Calculated properties

1. trigonal YAl2Ge2 in #164: r²SCAN K0 79 GPa